DFT results

Ba$_{2}$AgInO$_{4}$(110) (P4/mmm)
functional: r2SCAN meta-GGA
remark: may be polar
E$_{surf}$: 1.2 J m-2

NiRh$_{2}$InB(111) (P4/mmm), no spin
functional: r2SCAN meta-GGA
E$_{surf}$: 2.0 J m-2